Calculated properties

compound; symmetry; case; theory; remark; result
CrMo2Pt6Zn3; Cmmm; -; DFT (PBEsol); not the ground state; lowest ω_opt(Γ) (< 0 if imaginary) 87.46 cm-1
Sr2SSe; P4/mmm; -2.25% biaxial strain in the (110) plane, other dimensions held; DFT (PBEsol); -; "strain-induced change in total energy 12.93 meV atom⁻¹; mean in-plane normal stress in the tension-positive convention -3.425 GPa"